Compound, Space group, System, Method, Result
LaSeF, P-6m2, -, r²SCAN, bulk modulus B 86 GPa
C6H4N2O10Zn, C2/c, -, HSE06, computed Eg 3.08 eV
La2In8Al, P4/mmm, -, r²SCAN, "abs. cross section per particle volume (small sphere in water, 400–700 nm) 16 μm²/μm³; abs. cross section per particle volume (small sphere in water, 700–1350 nm) 3.0 μm²/μm³"
Hf3IrAl3Si2, P-62m, 193Ir Mössbauer spectrum, r²SCAN, Ir isomer shift δ (vs. Ir metal) 1.02 mm/s
Ca8Cu2In, C2/m, -, r²SCAN, hyperbolic bandwidth 0.00 eV; average interband contribution to Im(ε) in the 800–2500 nm range 40
Ba2CaLaTe4, P2/m, -, r2SCAN+rVV10, volume 37.4 Å³ per atom
Sb11S18, P1, -, r2SCAN+rVV10, bulk modulus B 18 GPa
RbGdCuS3, Cmcm, -, r2SCAN+rVV10, average net Bader charge per Rb atom 0.83 e; average net Bader charge per Gd atom 1.90 e; average net Bader charge per Cu atom 0.59 e; average net Bader charge per S atom -1.10 e
RbPu3O9, P-1, -, r2SCAN+U, magnetization M 0.54 μB/atom
Chevrel phase InMo6Se8, -, -, r²SCAN, unscreened Drude plasma frequency ħω_p 1.43 eV; smallest eigenvalue of the unscreened plasma frequency tensor 1.38 eV; first (lowest) plasmon energy 21.56 eV; solar absorptance at zero transmittance 61 %; light transmittance τv of a 10 nm layer 32 %; hyperbolic bandwidth 0.00 eV
CdAsBr, P21/m, -, r2SCAN+rVV10, electron mass parallel to the b-axis 0.13 m_e; me* at 3° from the ab-plane normal 0.39 m_e; electron effective mass at 3° from the a axis 1.1 m_e
C8H8N6O3, P-1, -, r2SCAN+SOC, spin-splitting energy ΔE (VB) 0.00 meV; valence-band linear Rashba/Dresselhaus spin-splitting coefficient 0.00 eV Å; conduction-band spin splitting Δc 0.00 meV; conduction band spin splitting parameter αc 0.00 eV Å